{"compound": "monoclinic HfYSr2O6", "space_group": "P21/c", "method": "DFT (r2SCAN)", "E_form [eV per atom]": -3.3}
{"compound": "Rb3YAc2Te6", "space_group": "C2/m", "method": "r²SCAN+rVV10", "E_form [eV per atom]": -1.7}
{"compound": "SrAgAl", "space_group": "Pnma", "method": "DFT (r2SCAN)", "E_form [eV per atom]": -0.3}
{"compound": "LiAc2BiO6", "space_group": "P21/c", "method": "DFT (r2SCAN)", "E_form [eV per atom]": -2.6}
{"compound": "KCuCoSe3", "space_group": "P21/m", "method": "DFT (r2SCAN)", "E_form [eV per atom]": -0.6}
{"compound": "rhombohedral Rh4Hf3", "space_group": "R-3", "method": "DFT (r2SCAN)", "E_form [eV per atom]": -0.9}
{"compound": "trigonal Ga2Ir2MgY", "space_group": "P-3m1", "method": "DFT (r2SCAN)", "E_form [eV per atom]": -0.7}
{"compound": "tetragonal PtNiSrGe2", "space_group": "I-4m2", "method": "DFT (r2SCAN)", "E_form [eV per atom]": -0.7}
{"compound": "CsSc3(SeO3)2F6", "space_group": "P-3m1", "method": "DFT (r2SCAN)", "E_form [eV per atom]": -3.0}
{"compound": "trigonal Pb2BaCl6", "space_group": "P-31m", "method": "r²SCAN+rVV10", "E_form [eV per atom]": -1.9}
{"compound": "monoclinic WK3F7", "space_group": "Cm", "method": "r²SCAN+U", "E_form [eV per atom]": -3.0}
{"compound": "cubic SnCuPt6", "space_group": "Fm-3m", "method": "DFT (r2SCAN)", "E_form [eV per atom]": -0.2}
{"compound": "rhombohedral Ir12LaB6", "space_group": "R-3m", "method": "DFT (r2SCAN)", "E_form [eV per atom]": -0.3}
{"compound": "SrNiRh2Ga4", "space_group": "R-3m", "method": "DFT (r2SCAN)", "E_form [eV per atom]": -0.6}
{"compound": "tetragonal CoLi2OF3", "space_group": "P41", "method": "r²SCAN+U", "E_form [eV per atom]": -2.5}
{"compound": "tetragonal Ga3AuAg4", "space_group": "I4/mmm", "method": "DFT (r2SCAN)", "E_form [eV per atom]": 0.0}
{"compound": "monoclinic Au2Rb8O3", "space_group": "C2/m", "method": "r²SCAN+rVV10", "E_form [eV per atom]": -0.8}
{"compound": "Ca3Au", "space_group": "Cmcm", "method": "DFT (r2SCAN)", "E_form [eV per atom]": -0.5}
{"compound": "monoclinic UCa2K2Se6", "space_group": "C2/m", "method": "r²SCAN+rVV10", "E_form [eV per atom]": -1.7}
{"compound": "tetragonal Pd9Ge2Bi", "space_group": "P4/mmm", "method": "DFT (r2SCAN)", "E_form [eV per atom]": -0.3}
{"compound": "Cu2GaAlS4", "space_group": "I-4", "method": "DFT (r2SCAN)", "E_form [eV per atom]": -0.8}
{"compound": "orthorhombic Ga2AuIr2MnTi2", "space_group": "Pmm2", "method": "DFT (r2SCAN)", "E_form [eV per atom]": -0.6}
{"compound": "monoclinic GaBa3Sb", "space_group": "C2/m", "method": "r²SCAN+rVV10", "E_form [eV per atom]": -0.8}
{"compound": "rhombohedral AgCs4Sb2Cl12", "space_group": "R-3m", "method": "r²SCAN+rVV10", "E_form [eV per atom]": -1.7}